Calculated properties

Compound & Space group & Theory & Remark & Mixing energy relative to Cs6InAs3 and K6InAs3 in the P21/m structure [meV per atom] \\
\hline
Cs7K5In2As6 & No. 6 & r2SCAN+D3(BJ)-ATM & doubtful: it includes the strain energy of another functional's geometry & 32.49 \\